We ran r²SCAN on ZrCu (space group Pm-3m) and found that its density is 7.40 g/cm³, its energy above competing phases is 46 meV/atom, its cohesive energy is 4.91 eV/atom and its states at Fermi level is 0.52 per eV per atom. Experimentally, ZrCu (amorphous, metallic glass) has a density of 7.33 g/cm³. We ran r²SCAN on K2Ge2TaNbO10 (space group Pna21) and found that its net moment is 0.0 μB per atom.